DFT results

Crystal; Space group; System; Theory; Result
tetragonal rubidium potassium palladium fluoride Rb2KPdF6; I4/m, No. 87; neutral missing fluorine atom (2-fold site), supercell of 30 atoms; r2SCAN+rVV10; density of states within about 0.4 eV of the Fermi energy 0.212 states/eV per atom
orthorhombic LaPSe; Pnma, No. 62; -; DFT (PBEsol); ΔHf -1.57 eV/atom
tetragonal cesium manganese hydride Cs3MnH5; I4/mcm, No. 140; potassium substituting for cesium (8-fold site), 1 out of 12; PBEsol+DMFT; "maximum dynamically screened moment of a d shell in the paramagnetic state 4.724 Bohr magnetons; largest unscreened (instantaneous) d-shell local moment 4.754 Bohr magnetons"
tetragonal Hf-Mn-Ga compound Hf5Mn4Ga; P4/mmm, No. 123; -; DFT (r2SCAN); magnetic moment 0.82 μB/atom